Crystal  Symmetry  System  Method  Total energy per atom referenced to zero strain [meV per atom]  avg. in-plane stress (+ = tension) [GPa]
tetragonal PtS  -  under biaxial strain of -4.5% in the (100) plane, other dimensions fixed  DFT (PBEsol)  111.1  -23.64
2H-WS2  P6_3/mmc  ε_biax = +1.5% in the (0001) plane  vdW-DF  6.718  3.595